DFT results

Q: What does PBEsol (partly with r²SCAN force constants) + T-matrix and Boltzmann transport give for the point defect Si_In in ZnInGaO4 in R3m (ordered model, q = +1, n_def = 1×10²⁰ cm⁻³, without phonon-carrier scattering) (remark: the same calculation in r2SCAN missed its lab check on dopants that give free carriers; the real, disordered material conducts heat much less well)?
A: The average phonon-defect relaxation rate 1/τ at 3 THz, mass mismatch only is 11 ns⁻¹.

Q: What does PBEsol (partly with r²SCAN force constants) + T-matrix and Boltzmann transport give for the point defect Mo_Al in 2H-AlN (defect conc. 1E20/cm3, q = -1, 4 unpaired e⁻, excl. free-carrier scattering) (remark: the same calculation in r2SCAN missed its lab check on dopants that give free carriers; leaves out scattering by the defect's spin or reorientation; rough, as an atom is too loosely held to be harmonic; rough, as its distortion may be an artifact of one k-point)?
A: The average phonon-defect relaxation rate 1/τ at 2 THz, mass mismatch only is 1.2 ns⁻¹, the average phonon-defect relaxation rate 1/τ at 3 THz, mass mismatch only is 9.4 ns⁻¹, the average phonon-defect relaxation rate 1/τ at 4 THz, mass mismatch only is 69 ns⁻¹, the average phonon-defect relaxation rate 1/τ at 6 THz, mass mismatch only is 140 ns⁻¹, the average phonon-defect relaxation rate 1/τ at 8 THz, mass mismatch only is 64 ns⁻¹ and the average phonon-defect relaxation rate 1/τ at 12 THz, mass mismatch only is 60 ns⁻¹.

Q: What does HSE06 (partly with r²SCAN force constants) + T-matrix and Boltzmann transport give for Mn on Ga's site in beta-Ga2O3 in C2/m (octahedral Ga site, charge +1, 3 unpaired electrons, no free-carrier scattering, 1e20 defects/cm³) (remark: the same calculation in r2SCAN missed its lab check on dopants that give free carriers; leaves out scattering by the defect's spin or reorientation)?
A: The average phonon-defect relaxation rate 1/τ at 1.5 THz, mass mismatch only is 0.019 ns⁻¹, the average phonon-defect relaxation rate 1/τ at 2 THz, mass mismatch only is 0.070 ns⁻¹, the average phonon-defect relaxation rate 1/τ at 3 THz, mass mismatch only is 0.36 ns⁻¹, the average phonon-defect relaxation rate 1/τ at 4 THz, mass mismatch only is 3.1 ns⁻¹ and the average phonon-defect relaxation rate 1/τ at 6 THz, mass mismatch only is 5.7 ns⁻¹.

Q: What does PBEsol (partly with r²SCAN force constants) + T-matrix and Boltzmann transport give for the point defect Br_O in wurtzite ZnO (q = +1, defect density 1×10²⁰ cm⁻³, without phonon-carrier scattering) (remark: the same calculation in r2SCAN missed its lab check on dopants that give free carriers; the longest shear waves are probably too slow)?
A: The average phonon-defect relaxation rate 1/τ at 0.5 THz, mass mismatch only is 0.012 ns⁻¹ and the average phonon-defect relaxation rate 1/τ at 1 THz, mass mismatch only is 0.19 ns⁻¹.

Q: What does r²SCAN + T-matrix and Boltzmann transport give for the point defect Li_C in 4H-SiC in P6_3mc (polytype 4H, site C(k), defect charge +1, Li off-site after relaxation, similar to interstitial + adjacent vacancy, free-carrier scattering excluded, 1E20 defects/cm3) (remark: this method missed its lab check on dopants that give free carriers)?
A: The average phonon-defect relaxation rate 1/τ at 2 THz, mass mismatch only is 0.0023 ns⁻¹, the average phonon-defect relaxation rate 1/τ at 3 THz, mass mismatch only is 0.011 ns⁻¹, the average phonon-defect relaxation rate 1/τ at 4 THz, mass mismatch only is 0.036 ns⁻¹, the average phonon-defect relaxation rate 1/τ at 6 THz, mass mismatch only is 0.19 ns⁻¹, the average phonon-defect relaxation rate 1/τ at 8 THz, mass mismatch only is 0.71 ns⁻¹ and the average phonon-defect relaxation rate 1/τ at 12 THz, mass mismatch only is 1.4 ns⁻¹.